First-principles data

Be/Hf co-substituted wurtzite AlN with cation-site fractions of 16.7% Be and 16.7% Hf, fully relaxed, single Al32Be8Hf8N48 SQS, single domain | DFT-PBEsol (remark: not checked against measurements) | elastic modulus C11: 301 GPa | elastic modulus C12: 140 GPa | elastic modulus C13: 129 GPa | elastic modulus C33: 247 GPa | elastic modulus C44: 101 GPa
wz-ZnO with a cation-site Mg concentration of 66.7%, (0001) film, -1% epitaxial strain, one Mg32Zn16O48 SQS supercell, single-domain state | DFT-PBEsol (remark: not checked against measurements) | elastic modulus C11: 197 GPa | elastic modulus C12: 112 GPa | elastic modulus C13: 98 GPa | elastic modulus C33: 181 GPa | elastic modulus C44: 44 GPa